First-principles data

crystal	symmetry	system	method	remark	result
amorphous InGaZnO_x (In/Ga/Zn molar ratio 1/4/1)	-	Zn atom (bonded to 5 O; 3.87 Å from the defect) at an O vacancy holding one H (charge -1; as H on metal; the missing O was bonded to 1 In and 2 Ga; nearest metals In at 1.7 Å, Ga at 1.9 Å, Ga at 1.9 Å, Ga at 3.2 Å and Ga at 3.6 Å)	LAK on r2SCAN geometries	such values missed their lab check; a learned potential made the glass; metals trap two of the electrons, and in HSE06 such forms are almost never as stable as charge +1	⁶⁷Zn NQCC (C_Q) 18.8 MHz
(001)-oriented polar orthorhombic Hf0.5Zr0.5O2 (space group Pca2_1) between short-circuited tantalum-terminated TaN(111) electrodes	-	8 cation planes thick, ordered alloy, rock-salt TaN strained to fit the film, abrupt single-domain model, polarization counted from cubic fluorite, with 1/2 N added for each outermost cation at its top interface, polarized away from the top interface, planes counted from the interface that the polarization points away from	r2SCAN+rVV10	not checked against measurements; an electrode reconstructed	layer-resolved density of states at EF for cation layer 1 0.051 per eV per cation; layer-resolved density of states at EF for cation layer 2 0.0020 per eV per cation; layer-resolved density of states at EF for cation layer 3 0.00028 per eV per cation; layer-resolved density of states at EF for cation layer 4 3.7e-05 per eV per cation; layer-resolved density of states at EF for cation layer 5 4.8e-05 per eV per cation; layer-resolved density of states at EF for cation layer 6 0.00063 per eV per cation
HfC	#225	tantalum impurity atoms dissolved, element-rich limits at μi = μi(pure element) or where a vacancy formation energy reaches zero, other compounds neglected	optB86b-vdW on r2SCAN geometries	the same calculation in r2SCAN missed its lab check	activation energy for Hf-vacancy-mediated diffusion at equilibrium under Hf-rich conditions, referenced to the most stable site 14.50 eV; C-rich equilibrium activation enthalpy of diffusion via V_Hf, with its most stable site as the zero of energy 13.08 eV
near-interface V_As plus H for Al2O3 on As-terminated GaAs(001)	-	0.7 Å below the upper Al2O3/As-terminated GaAs(001) interface (interface 1), in the GaAs	HSE	one site in one model; its depth differs with its charge; this method missed its lab check	isotropic As-75 hyperfine coupling constant of the atom with the largest spin density, charge state -1 -22.9 MHz
SiO2 on fully strained Si0.75Ge0.25(001) (a∥ = a_Si)	-	Si dangling bond (backed by two Si and one Ge, a model of the Pb1 centre) with added S near the interface, 1.0 Å deep in Si0.75Ge0.25, measured from interface 1	r²SCAN	one site in one model; the site was built around H, so may be tight; a lower structure may be missing; the passivant also bonds to other atoms; its rebonding leaves an atom further out short of a bond; its depth differs with its charge; not checked against measurements	binding energy of S relative to a free S atom (positive if bound), charge state +1 before and after binding 4.42 eV; binding energy of S relative to a free S atom (positive if bound), charge state 0 before and after binding 4.26 eV; energy cost of removing the bound S as a free atom with the Fermi energy at the valence band edge Ev of Si0.75Ge0.25 4.26 eV; BE w.r.t. free S atom (positive = bound, midgap EF in Si0.75Ge0.25) 4.26 eV
PtAl2	Fm-3m	fluorite-type structure, in shear on (111) along [1-10], other stresses relaxed	r²SCAN	not checked against measurements; approximate; only a few wavevectors were tested	critical true stress σc (phonon instability occurs first) 2.94 GPa; engineering shear strain at the onset of instability 9.2 %
clean Rh(111)	-	F atom (in F5W; bonded to W; F-W 1.85 Å; one of 2 alike) of the adsorbed product of the step WF6 → WF5* + F*, adsorbate coverage of 1.01 per nm²	r2SCAN on r2SCAN+rVV10 geometries	the product may have lower forms	initial-state Bader charge of F (no core hole) -0.60 e; F Bader charge (core-hole state, incl. hole charge) 0.02 e; ΔN_Bader of the adsorbate (core-hole state minus ground state, overestimates charge transfer) 0.71
hydroxylated α-cristobalite SiO2(101) (single silanols, 4.9 OH/nm²)	-	reaction O-InMe2* + N2O → O-InMe(OMe)* + N2 (oxidant's insertion; following O-H* + InMe3 → O-InMe2* + CH4; the grafted In is bonded to one O and one OH of the surface), 1.63 nm² surface cell	r2SCAN+rVV10	-	new In-O bond length in the product 2.03 Å; new C-O bond length in the product 1.42 Å